Computed values

compound  symmetry  system  theory  remark  result  experiment
Ni2Ag6In  Immm, no. 71  -  DFT (r2SCAN)  -  ρ 10.09 g/cc; average nearest-neighbor distance 2.730 Å; a-axis length 4.034 Å; b lattice parameter 8.411 Å; c-axis lattice parameter 8.533 Å; average Ni-site bond length (12 nearest neighbors) 2.807 Å  -
K3Ba6SbAs2O3  C2/m, no. 12  -  hybrid DFT (HSE06)  -  ρ 4.750 g/cc; average nearest-neighbor distance 2.818 Å; a-axis length 12.81 Å; b lattice parameter 7.541 Å; c-axis lattice parameter 9.129 Å; β (conventional cell) 91.89 deg  -
MnFe8Pd2Ni  Pmm2, no. 25  -  DFT-PBEsol  doubtful  ρ 9.219 g/cc; average nearest-neighbor distance 2.487 Å; a-axis length 3.560 Å; b lattice parameter 3.625 Å; c-axis lattice parameter 10.79 Å; average Pd-site bond length (12 nearest neighbors) 2.572 Å  -
Fe7Co2Al3  C2/m, no. 12  -  DFT-PBEsol  -  ρ 7.270 g/cc; average nearest-neighbor distance 2.422 Å; a-axis length 13.22 Å; b lattice parameter 3.983 Å; c-axis lattice parameter 5.656 Å; β (conventional cell) 115.2 deg  -
WCo7  I4/mmm, no. 139  -  DFT-PBEsol  -  ρ 11.48 g/cc; average nearest-neighbor distance 2.437 Å; a-axis length 3.533 Å; c-axis lattice parameter 13.81 Å; average Co-site bond length (12 nearest neighbors) 2.476 Å  -
AgTl5  I4/mcm, no. 140  -  DFT-PBEsol  -  ρ 11.42 g/cc; average nearest-neighbor distance 3.074 Å; a-axis length 7.355 Å; c-axis lattice parameter 12.15 Å; mean distance between the Tl site and its first-shell neighbors 3.278 Å  -
Sc2TiSbO6  R3, no. 146  -  DFT (r2SCAN)  -  ρ 4.768 g/cc; average nearest-neighbor distance 2.032 Å; a-axis length 5.447 Å; c-axis lattice parameter 14.46 Å; average Sb-site bond length (3 nearest neighbors) 2.201 Å  -
SnPbSeTe  R3m, no. 160  -  r2SCAN+rVV10  -  ρ 7.294 g/cc; average nearest-neighbor distance 3.088 Å; a-axis length 4.411 Å; c-axis lattice parameter 43.16 Å; mean distance between the Pb site and its first-shell neighbors 3.126 Å  -
B2 MnNi  Pm-3m, no. 221  -  DFT-PBEsol  doubtful: the cell's symmetry or starting geometry may have kept it from a lower structure  ρ 8.211 g/cc; average nearest-neighbor distance 2.462 Å; a-axis length 2.843 Å; average Ni-site bond length (12 nearest neighbors) 2.589 Å  a = 2.97 Å (β, cubic, powder, precipitate isolated from aged Fe-Ni-Mn martensite, X-ray diffraction)
In3Ga2As5  P4/mmm, no. 123  -  DFT-PBEsol  -  ρ 6.243 g/cc; average nearest-neighbor distance 2.628 Å; a-axis length 3.655 Å; c-axis lattice parameter 17.09 Å; mean distance between the As site and its first-shell neighbors 3.373 Å  -
Ta2MnPd9  I4/mmm, no. 139  I4/mmm order with 56% unlike pairs  DFT-PBEsol  -  ρ 12.87 g/cc; average nearest-neighbor distance 2.713 Å; a-axis length 5.510 Å; c-axis lattice parameter 23.37 Å  -
KAgPbSe2  P2/c  -  DFT (r2SCAN)  -  ρ 5.179 g/cc; average nearest-neighbor distance 2.695 Å; a-axis length 7.396 Å; b lattice parameter 5.547 Å; c-axis lattice parameter 8.188 Å; β (conventional cell) 102.2 deg  -
HfSn2PtS8  P2/m  -  r2SCAN+D3(BJ)  -  ρ 5.432 g/cc; average nearest-neighbor distance 2.465 Å; a-axis length 5.887 Å; b lattice parameter 7.158 Å; c-axis lattice parameter 6.293 Å; β (conventional cell) 90.30 deg  -
NbCo2Cu3Al2  P3m1, no. 156  -  DFT (r2SCAN)  -  ρ 7.224 g/cc; average nearest-neighbor distance 2.408 Å; a-axis length 4.017 Å; c-axis lattice parameter 7.490 Å; average Co-site bond length (11 nearest neighbors) 2.548 Å  -
MoCo4Al5  P4/mmm, no. 123  -  DFT (r2SCAN)  -  ρ 6.462 g/cc; average nearest-neighbor distance 2.466 Å; a-axis length 2.818 Å; c-axis lattice parameter 15.10 Å; average Mo-site bond length (12 nearest neighbors) 2.783 Å  -
C14H14F2N2OZn  P-1  -  HSE06+D3  -  ρ 1.692 g/cc; average nearest-neighbor distance 1.207 Å; a-axis length 7.555 Å; b lattice parameter 8.741 Å; c-axis lattice parameter 9.960 Å; mean distance between the F site and its first-shell neighbors 1.872 Å  -
Co4Pd4PtCu4  I4/m  -  DFT-PBEsol  -  ρ 11.33 g/cc; average nearest-neighbor distance 2.487 Å; a-axis length 9.393 Å; c-axis lattice parameter 3.690 Å; average Cu-site bond length (12 nearest neighbors) 2.577 Å  -
Na2Li2RhO4  C2/m, no. 12  -  DFT (r2SCAN)  -  ρ 3.810 g/cc; average nearest-neighbor distance 2.002 Å; a-axis length 10.56 Å; b lattice parameter 3.134 Å; c-axis lattice parameter 7.621 Å; β (conventional cell) 128.4 deg  -
Ca2Ag  Pnma  -  DFT (r2SCAN)  -  ρ 3.128 g/cc; average nearest-neighbor distance 3.013 Å; a-axis length 6.205 Å; b lattice parameter 4.398 Å; c-axis lattice parameter 14.63 Å; minimum distance from Ag to any other atom 2.824 Å  -
Zr5Se8Te2  P3m1, no. 156  -  r2SCAN+rVV10  -  ρ 5.559 g/cc; average nearest-neighbor distance 2.721 Å; a-axis length 3.827 Å; c-axis lattice parameter 31.64 Å; average Zr-site bond length (6 nearest neighbors) 2.737 Å  -
Ti2Mo2AgCu5  P4mm, no. 99  -  DFT (r2SCAN)  -  ρ 8.414 g/cc; average nearest-neighbor distance 2.588 Å; a-axis length 3.174 Å; c-axis lattice parameter 13.97 Å; mean distance between the Mo site and its first-shell neighbors 2.809 Å  -
Mn2Fe3Pt2Pd  Pmm2, no. 25  -  DFT-PBEsol  not the ground state  ρ 12.03 g/cc; average nearest-neighbor distance 2.570 Å; a-axis length 3.345 Å; b lattice parameter 5.634 Å; c-axis lattice parameter 5.668 Å; average Pd-site bond length (12 nearest neighbors) 2.715 Å  -
InAl5N5Sb  P3m1, no. 156  -  r2SCAN+rVV10  -  ρ 4.576 g/cc; average nearest-neighbor distance 1.988 Å; a-axis length 3.115 Å; c-axis lattice parameter 19.07 Å; mean distance between the In site and its first-shell neighbors 2.258 Å  -
Ti3Ru3Si2Ge  P-6  -  DFT (r2SCAN)  -  ρ 7.373 g/cc; average nearest-neighbor distance 2.487 Å; a-axis length 6.528 Å; c-axis lattice parameter 3.512 Å; average Ru-site bond length (4 nearest neighbors) 2.445 Å  -